First-principles data

## Zr2Ni3 [Cmce]
r2SCAN results
lightness (L*): 83
a* coordinate in CIELAB color space: 0.00
b* coordinate in CIELAB colour space: 5
C*ab: 5

## RbBaAs₃ [C2/m, no. 12]
r²SCAN+rVV10 results
hole band mass in a direction inclined at 19° to [100]: 1.4 m_e
hole eff. mass (19° from ab-plane normal): 3.4 m_e
b-axis hole mass mh,b: 4.7 m_e

## SrZrZn4 [P6/mmm]
r2SCAN results
E_form: -0.35 eV/atom

## PrY3V4O16 [C222]
HSE06 results
remark: 4f levels left out
calculated band gap Eg: 4.49 eV

## LaYMn₂Si₄ [Pm, no. 6]
r2SCAN results
plasma frequency ωp: 2.20 eV
Fermi-surface rms average of vF: 2.80 ×10⁵ m/s
ρ0 × λ: 30.4 ×10⁻¹⁶ Ω m²
minimum plasma frequency: 1.89 eV
maximum plasma energy ħω_p: 2.50 eV
ρ0λ along the best axis: 25.3 ×10⁻¹⁶ Ω m²

## LiBeBr3 [P21/m]
r²SCAN+rVV10 results
calculated band gap Eg: 5.30 eV

## Ba₃YRh₂O₉ [P3̄m1, no. 164]
r2SCAN results
Js: 0.17 T
degree of spin polarisation at the Fermi energy: -100 %

## Ca2CrF6 [P42/mnm]
r²SCAN+U results
average Bader charge of Ca: 1.69 e
average Bader charge of Cr: 1.62 e
average Bader charge of F: -0.83 e

## BaZn₂Ge₂ [P4/nmm, no. 129]
r2SCAN results
5p-projected electron count per Ba site in the occupied bands: 6.0
centroid of the occupied Ba 5p PDOS (EF = 0): -13.48 eV
3d-projected electron count per Zn site in the occupied bands: 10
centroid of the occupied Zn 3d PDOS (EF = 0): -7.47 eV
4s-projected electron count per Ge site in the occupied bands: 1.7
centroid of the occupied Ge 4s PDOS (EF = 0): -8.26 eV

## C15H13ClN2O [P21]
r²SCAN+rVV10 results
calculated minimum direct energy gap: 3.45 eV

## TmZn₃P₃ [P6₃/mmc, no. 194]
r²SCAN shifted to the HSE06 gap results
remark: 4f levels left out
calculated offset of the absorption onset above the band gap: 1.32 eV
direct absorption onset at α = 10 μm⁻¹: 2.50 eV
α_dir(589 nm): 0.025 per μm
ideal PCE at 0.5 μm absorber thickness (direct transitions only): 5.5 %

## NbGaGe [Cmcm, no. 63]
r2SCAN results
absorptive part of the interband relative permittivity at 3 eV: 19
absorptive part of the interband relative permittivity at 5 eV: 18